{"compound": "trigonal Dy2GeBr2", "space_group": "P-3m1", "method": "r²SCAN+rVV10 shifted to the HSE06 gap", "static refractive index n(0)": 3.43, "ion-clamped dielectric constant": 11.8, "index of refraction at 589 nm": 2.47, "long-wavelength Δn": 1.070, "birefringence Δn at 589 nm": 0.799, "direct absorption onset at α = 1 μm⁻¹ [eV]": 0.87}
{"compound": "monoclinic ordered Sr0.5Ca0.5I2", "space_group": "P2/m", "method": "r²SCAN+rVV10", "hole eff. mass (2° from bc-plane normal) [mₑ]": 0.48, "hole mass along the b-axis [mₑ]": 1.8, "m* of holes at 2° from the c-axis [mₑ]": 1.9}
{"compound": "monoclinic Pd5Pt5In2", "space_group": "C2/m", "method": "r2SCAN", "spectral extent of optical hyperbolicity [eV]": 0.00, "average interband ε₂ between 800 and 2500 nm": 51}
{"compound": "tetragonal CaRhPt2B", "space_group": "P4/mmm", "method": "r2SCAN", "4d orbital population per Rh atom (occupied states)": 8.5, "EF-referenced center of mass of the occupied Rh 4d partial DOS [eV]": -2.44, "5d orbital population per Pt atom (occupied states)": 9.1, "EF-referenced center of mass of the occupied Pt 5d partial DOS [eV]": -3.72, "2p orbital population per B atom (occupied states)": 2.6, "EF-referenced center of mass of the occupied B 2p partial DOS [eV]": -5.28}
{"compound": "tetragonal Cs2Pd4U6S17", "space_group": "P4/mnc", "method": "r2SCAN", "CBM effective mass [mₑ]": 3.60}
{"compound": "trigonal ZrCo8Zn3", "space_group": "P3m1", "method": "r2SCAN", "nearest-neighbour spacing d(Co–Co) [angstrom]": 2.31, "NN Co–Zn separation [angstrom]": 2.68, "NN Zr–Co separation [angstrom]": 2.79}
{"compound": "monoclinic Pd8AlSe2", "space_group": "C2/m", "method": "r2SCAN", "DOS(EF) [per eV per atom]": 0.44}
{"compound": "rhombohedral Zn2P2S6", "space_group": "R-3", "method": "r²SCAN+rVV10", "B0 [GPa]": 36}
{"compound": "KTl2YBr6", "space_group": "R3", "method": "r²SCAN+rVV10", "CBM effective mass [mₑ]": 1.90}
{"compound": "orthorhombic GeO", "space_group": "Imm2", "method": "r²SCAN+rVV10", "CBM effective mass [mₑ]": 0.80}
{"compound": "tetragonal Zr2MoGa", "space_group": "P4/mmm", "method": "r2SCAN", "EFG tensor eigenvalue Vzz for Zr [×10²¹ V/m²]": 2.30, "ηQ(Zr)": 0.00, "Zr NQCC (absolute value) [MHz]": 9.80, "frequency of the uppermost Zr NQR line [MHz]": 2.94, "EFG tensor eigenvalue Vzz for Mo [×10²¹ V/m²]": 7.16, "ηQ(Mo)": 0.00}
{"compound": "orthorhombic MnPd5Au6", "space_group": "Cmmm", "method": "r2SCAN", "EFG tensor eigenvalue Vzz for Mn [×10²¹ V/m²]": 0.74, "ηQ(Mn)": 0.57, "Mn NQCC (absolute value) [MHz]": 5.91, "frequency of the uppermost Mn NQR line [MHz]": 1.68}
{"compound": "monoclinic Na2CePuBr8", "space_group": "P2/m", "method": "HSE06", "size of the largest magnetic moment inside any plutonium atomic sphere [μB]": 4.79, "size of the largest magnetic moment inside any cerium atomic sphere [μB]": 0.99}
{"compound": "BaSr2CaAg", "space_group": "P4/mmm", "method": "r2SCAN", "μ0M [T]": 0.002, "DOS spin polarization at EF [%]": -4}
{"compound": "C12H9Cl2CuN3S", "space_group": "Cc", "method": "r²SCAN+rVV10", "m* of holes at 10° from the c-axis [mₑ]": 2.4, "hole eff. mass (10° from bc-plane normal) [mₑ]": 4.6, "hole mass along the b-axis [mₑ]": 28}
{"compound": "monoclinic Fr3TiTe3", "space_group": "C2/m", "method": "r²SCAN+rVV10", "abs(m_spin) on Ti (SOC) [μB]": 0.47}
{"compound": "orthorhombic Fe3Zn", "space_group": "Cmmm", "method": "r2SCAN", "Re εr at 633 nm wavelength": -5.9, "imaginary part of the dielectric function at 633 nm": 24}
{"compound": "monoclinic K4ReO4", "space_group": "C2/m", "method": "r2SCAN", "CBM effective mass [mₑ]": 13.00}
{"compound": "monoclinic Rb4HgF7", "space_group": "C2/m", "method": "r2SCAN", "hole mass along the b-axis [mₑ]": 0.96, "hole eff. mass (6° from bc-plane normal) [mₑ]": 35}
{"compound": "Co2Rh9Ir", "space_group": "P4/mmm", "method": "r2SCAN", "density of states at the Fermi level with spin-orbit coupling [per eV per atom]": 0.97, "cohesion energy calculated with SO coupling [eV per atom]": 5.23}
{"compound": "cubic YMgPdCu", "space_group": "F-43m", "method": "r2SCAN", "unscreened Drude ħω_p [eV]": 6.15, "lowest bulk plasmon energy [eV]": 12.26, "negative of the ratio of the real to the imaginary part of the permittivity at 633 nm": 2.1, "solar absorptance of an opaque sample [%]": 27, "VLT (10 nm film) [%]": 60, "average interband ε₂ between 800 and 2500 nm": 29}
{"compound": "monoclinic Rh3Pd2Pt4", "space_group": "C2/m", "method": "r²SCAN+SOC", "magnetocrystalline anisotropy constant [MJ/m³]": 4.48, "magnetocrystalline energy [meV per magnetic atom]": 1.2, "magnetic anisotropy field HK [T]": 24, "κ (magnetic hardness)": 4.97, "theoretical (BH)_max [kJ/m³]": 45, "spin-only saturation magnetization μ₀M_s [T]": 0.48}
{"compound": "CaPd2Pt3", "space_group": "P6/mmm", "method": "r2SCAN", "single-crystal elastic constant C11 [GPa]": 262, "single-crystal elastic constant C12 [GPa]": 115, "single-crystal elastic constant C13 [GPa]": 106, "single-crystal elastic constant C33 [GPa]": 316, "single-crystal elastic constant C44 [GPa]": 63.0}
{"compound": "rhombohedral Pd3Se2", "space_group": "R32", "method": "r2SCAN", "wavelength of the dip in R(λ) [nm]": 630, "R at the reflectance dip [%]": 56}